Q: What does DFT-r2SCAN give for LaPt3Ge (I4mm)?
A: The reflection dip wavelength λ_dip is 650 nm and the minimum reflectance of the dip is 48 %.